| Crystal | Symmetry | Case | Theory | Remark | Result |
|---|---|---|---|---|---|
| tetragonal Fe4YSi2(1 0 0) surface | P4_2/mnm | thickness t = 7.0 Å | HSE06 | - | D(E) averaged from about 0.2 eV below to about 0.2 eV above E_F 0.434 states/eV per atom; degree of spin polarisation around E_F 8.18 %; maximum atom-resolved spin moment 2.970 Bohr magnetons |
| orthorhombic Pd3Pt4(0 1 0) surface | Immm | thickness t = 9.8 Å | GGA-PBEsol | - | D(E) averaged from about 0.2 eV below to about 0.2 eV above E_F 1.853 states/eV per atom |
| orthorhombic MoW3C4(1 0 0) surface | Imm2 | thickness t = 7.2 Å | r²SCAN | doubtful | D(E) averaged from about 0.2 eV below to about 0.2 eV above E_F 0.338 states/eV per atom |
| tetragonal W8Nb | I4/mmm | - | WC | - | D(E) averaged from about 0.2 eV below to about 0.2 eV above E_F 0.426 states/eV per atom |
| CaAu2AgAl2 | P-3m1 | (11-20) surface, 11.1 Å film | r²SCAN | - | D(E) averaged from about 0.2 eV below to about 0.2 eV above E_F 0.411 states/eV per atom |
| La6Co2N | C2/m | (010) surface, 5.7 Å film | r²SCAN | - | D(E) averaged from about 0.2 eV below to about 0.2 eV above E_F 0.975 states/eV per atom |
| monoclinic NiPt2Mg8(1 1 0) surface | C2/m | thickness t = 4.3 Å | r²SCAN | - | D(E) averaged from about 0.2 eV below to about 0.2 eV above E_F 0.509 states/eV per atom |
| rhombohedral Cr3TiTe8 | R-3m | two-dimensional crystal, 1-layer slab | rev-vdW-DF2 | - | D(E) averaged from about 0.2 eV below to about 0.2 eV above E_F 0.488 states/eV per atom; degree of spin polarisation around E_F 51.03 %; maximum atom-resolved spin moment 2.662 Bohr magnetons |
| NbMo | Pm-3m | (110) surface, 9.0 Å film | r²SCAN | - | D(E) averaged from about 0.2 eV below to about 0.2 eV above E_F 0.825 states/eV per atom |
| rhombohedral AgPdPt2Mg4(11-20) surface | R-3m | thickness t = 11.2 Å | GGA-PBEsol | - | D(E) averaged from about 0.2 eV below to about 0.2 eV above E_F 0.365 states/eV per atom |
| AlAu2 | - | (110)-oriented film, t ≈ 8 Å, outermost Al atoms replaced with In | HSE06 | - | D(E) averaged from about 0.2 eV below to about 0.2 eV above E_F 0.302 states/eV per atom |
| BiNbZr3 | - | (001)-oriented film, roughly 11 angstroms thick, using the ordered phase's crystallographic axes, outermost bismuth atoms replaced by tin | GGA-PBEsol | - | D(E) averaged from about 0.2 eV below to about 0.2 eV above E_F 1.479 states/eV per atom |
| cubic PdIrHfSc(1 1 0) surface | F-43m | thickness t = 6.9 Å | r²SCAN+SOC | - | D(E) averaged from about 0.2 eV below to about 0.2 eV above E_F 0.692 states/eV per atom |
| tetragonal GaAuMg6 | I4/mmm | - | AM05 | - | D(E) averaged from about 0.2 eV below to about 0.2 eV above E_F 0.326 states/eV per atom |
| cubic InLaMgSr(1 1 0) surface | F-43m | thickness t = 8.4 Å | GGA-PBEsol | - | D(E) averaged from about 0.2 eV below to about 0.2 eV above E_F 0.870 states/eV per atom |
| tetragonal Rh2Ru(0 0 1) surface | I4/mmm | thickness t = 17.0 Å | LDA | - | D(E) averaged from about 0.2 eV below to about 0.2 eV above E_F 1.115 states/eV per atom |
| monoclinic Al3Cu7(1 0 0) surface | C2/m | thickness t = 12.8 Å | GGA-PBEsol | - | D(E) averaged from about 0.2 eV below to about 0.2 eV above E_F 0.372 states/eV per atom |
| Zn2Ag2La | - | (100)-oriented film, roughly 8 angstroms thick, using the ordered phase's crystallographic axes, outermost silver atoms replaced by copper | r²SCAN | doubtful | D(E) averaged from about 0.2 eV below to about 0.2 eV above E_F 0.539 states/eV per atom |
| tetragonal RhNb8(1 1 0) surface | I4/mmm | thickness t = 20.5 Å | GGA-PBEsol | - | D(E) averaged from about 0.2 eV below to about 0.2 eV above E_F 0.890 states/eV per atom |
| tetragonal Cu4MnS5(1 0 0) surface | I-4 | thickness t = 12.1 Å | HSE06 | - | D(E) averaged from about 0.2 eV below to about 0.2 eV above E_F 0.266 states/eV per atom; degree of spin polarisation around E_F 95.20 %; maximum atom-resolved spin moment 3.263 Bohr magnetons |
| rhombohedral SnVO2(11-20) surface | R-3m | thickness t = 6.1 Å | r²SCAN | doubtful | D(E) averaged from about 0.2 eV below to about 0.2 eV above E_F 0.320 states/eV per atom; degree of spin polarisation around E_F 69.44 %; maximum atom-resolved spin moment 1.929 Bohr magnetons |
| trigonal Zn2LaAs2 | P-3m1 | - | r²SCAN | - | D(E) averaged from about 0.2 eV below to about 0.2 eV above E_F 0.363 states/eV per atom |
| orthorhombic Zn3Sr2 | Cmce | - | r²SCAN-L | - | D(E) averaged from about 0.2 eV below to about 0.2 eV above E_F 0.628 states/eV per atom |
| hexagonal Al2Sc(10-10) surface | P6_3/mmc | thickness t = 13.8 Å | HSE06 | - | D(E) averaged from about 0.2 eV below to about 0.2 eV above E_F 0.527 states/eV per atom |
| Cu4Mg2Ca | - | (100)-oriented film, slab thickness of about 13 Å, surface indexed in the ordered cell | r²SCAN | - | D(E) averaged from about 0.2 eV below to about 0.2 eV above E_F 0.412 states/eV per atom |
| rock-salt GaP | Fm-3m | (001) surface, 10.2 Å film | r²SCAN | - | D(E) averaged from about 0.2 eV below to about 0.2 eV above E_F 0.470 states/eV per atom |
| B2 thorium monoantimonide(1 1 0) surface | - | thickness t = 16.2 Å | v2-sregTM | - | D(E) averaged from about 0.2 eV below to about 0.2 eV above E_F 1.002 states/eV per atom |
| hexagonal Au2InSb(11-20) surface | P-6m2 | thickness t = 8.6 Å | r²SCAN | doubtful | D(E) averaged from about 0.2 eV below to about 0.2 eV above E_F 0.482 states/eV per atom |
| tetragonal Al5Ni2Zr(1 0 0) surface | I4/mmm | thickness t = 8.0 Å | GGA-PBEsol | - | D(E) averaged from about 0.2 eV below to about 0.2 eV above E_F 0.515 states/eV per atom |
| U2Pd2Sn | P4/mbm | (100) surface, 7.4 Å film | GGA-PBEsol | - | D(E) averaged from about 0.2 eV below to about 0.2 eV above E_F 2.910 states/eV per atom; degree of spin polarisation around E_F 71.36 %; maximum atom-resolved spin moment 2.585 Bohr magnetons |
| monoclinic Pt2BaSb2 | C2/m | - | r²SCAN+rVV10+SOC | - | D(E) averaged from about 0.2 eV below to about 0.2 eV above E_F 0.525 states/eV per atom |
| Pd2AuAgSn4 | P-3m1 | (11-20) surface, 10.4 Å film | LDA | - | D(E) averaged from about 0.2 eV below to about 0.2 eV above E_F 0.406 states/eV per atom |